{"compound": "hexagonal S4 Ti1 W1", "space_group": "#194", "method": "r2SCAN+rVV10", "formation energy [eV/atom]": -1.18}
{"compound": "cubic Mo1 V1(331) surface", "space_group": "#227", "method": "DFT (r2SCAN)", "surface energy [J/m2]": 3.11}
{"compound": "Ga5C", "space_group": "C2/m", "method": "DFT (r2SCAN)", "volume [Å³/atom]": 18.7}
{"compound": "tetragonal Mn1 O6 Ti2", "space_group": "#136", "method": "hybrid DFT (HSE06)", "net magnetic moment [μB/atom]": 0.00}